First-principles data

Co₄PtSc [F4̄3m]
functional: SevenNet-l3i5 (machine-learned potential)
remark: without LO-TO splitting
ω_max(Γ): 348 cm^-1

Ga₄SrO₇ [C2/c], [010] axis strained by +1.5%, remaining dimensions unchanged
functional: PBEsol
remark: without LO-TO splitting
ω_max(Γ): 788 cm^-1